Simulation summary

r²SCAN run on RhPt3B [Immm] finished: states at Fermi level with spin-orbit coupling = 0.84 per eV per atom, cohesive energy with spin-orbit coupling = 5.49 eV/atom